Simulation summary

At the HSE12s level, InNi5Te (space group No. 123) shows a density of states within about 0.4 eV of the Fermi level of 0.394 states/eV per atom.

At the HISS level, a neutral Va_Co center (next to 12 Co) in Co7Ir (space group No. 225) (32-atom cell) (remark: doubtful) shows a net spin moment of the cell of 60.63 μB.

According to DFT-r2SCAN, the Ba3LaMg4(1 1 0) surface (space group No. 123) (8.8 Å film) has a work function of 2.67 eV.

At the r2SCAN+SOC level, Al6Hf3Nb3Pd4 (space group No. 38) shows a density of states within about 0.4 eV of the Fermi level of 0.538 states/eV per atom.

At the DFT-HSE06 level, Mg6PSe5 (space group Cm) (close pair) shows a theoretical widest gap near the Fermi level of 2.436 eV and a theoretical gap between filled and empty levels of 2.436 eV.

At the SevenNet-l3i5 (machine-learned potential) level, FKO4Se (space group No. 2) shows an elastic Debye temperature of 200.4 K.

At the DFT-r2SCAN level, CuGdGe (space group No. 194) shows a density of states within about 0.4 eV of the Fermi level of 0.291 states/eV per atom, a spin polarisation near the Fermi level of 45.52 % and a largest spin moment on one atom of 6.818 μB.

According to DFT-r2SCAN, CuPt2 (space group No. 63) has a volume of 14.2 Å³/atom.

At the r2SCAN+D3(BJ) level, the AuCaSr2(1 0 0) surface (space group No. 62) (11.9 Å film) shows a surface energy of 0.68 J/m2.

According to HSEsol, a neutral Pt_Sn center (9-fold site) in BaPtSn3 (space group No. 107) (25-atom cell) has a density of states within about 0.4 eV of the Fermi level of 0.320 states/eV per atom.

At the optB88-vdW level, ordered Ti5Ta0.5Nb0.5 (space group No. 12) (remark: doubtful: it includes the strain energy of another functional's geometry) shows an energy of formation of 0.07 eV/atom.

According to DFT-r2SCAN, CMo5N7Nb3 (space group No. 6) has a density of states within about 0.4 eV of the Fermi level of 0.287 states/eV per atom.

At the DFT-PBEsol level, an I_S center in Ag2Al2SSe3 (space group No. 5) (1 in 4) shows a substitution energy of 2.15 eV.

At the DFT (LDA) level, a neutral Va_Ni center (site 2 of 2) in Al16Ni7Ti6 (space group No. 225) (29-atom cell, from the pure elements) (remark: doubtful: it includes the strain energy of another functional's geometry) shows a defect formation energy of 2.64 eV.

At the DFT-HSE06 level, the perovskite GeO3Zn(0 0 1) surface (space group No. 62) (5.0 Å film) shows an electron affinity of 4.32 eV.

According to DFT-PBEsol, ordered CSi0.5Ge2.5 (space group No. 6) has a density of states within about 0.4 eV of the Fermi level of 0.080 states/eV per atom and an energy of mixing from CSi3 and CGe3 in the Pmmn structure of 3.105 meV/atom.